DFT results

CsK2LiH4 [Cmcm] by r2SCAN => mean electron effective mass 0.66 m_e
CaLa3Ni8 [R3m] by r2SCAN => plasma frequency 2.57 eV, rms Fermi velocity 2.60 ×10⁵ m/s, resistivity times mean free path 20.9 ×10⁻¹⁶ Ω m², lowest plasma frequency 2.54 eV, highest plasma frequency 2.58 eV, resistivity times mean free path along best axis 20.4 ×10⁻¹⁶ Ω m²
Sc3ZrFe [Pnma] by r2SCAN => formation energy 0.10 eV/atom
Ba5B4O10F2 [C2/c] by r2SCAN => elastic constant (C46) -4.6 GPa
LaPd2GeP [I4mm] by r2SCAN => volume 18.5 Å³/atom
Th6Mn23-type Zr6Fe23 [Fm-3m] by r2SCAN => bulk modulus 147 GPa
Ca8Ag2Ga [C2/m] by r2SCAN (remark: metallic, and in good metals electrons carry most of the heat) => bulk over shear modulus 2.42, longitudinal sound speed 3.74 km/s, transverse sound speed 1.93 km/s, mean sound speed 2.16 km/s, Debye temperature 203 K, minimum lattice thermal conductivity 0.42 W/(m K)
Ti [Fmmm] by r2SCAN => permittivity at 633 nm (ε1) -1.3, permittivity at 633 nm (ε2) 12